r2SCAN+U shifted to the HSE06 gap run on NASICON-type Na3Fe2(PO4)3 (C2/c) finished: refractive index n (λ → ∞) = 1.71, high-frequency dielectric constant = 2.92, refractive index n (λ = 589 nm) = 1.75, long-wavelength birefringence = 0.032, 589 nm birefringence = 0.039, Vd = 22
DFT (r2SCAN) run on ThHfFe2H6 (R-3m) finished: VB1–VB2 splitting = 0.11 eV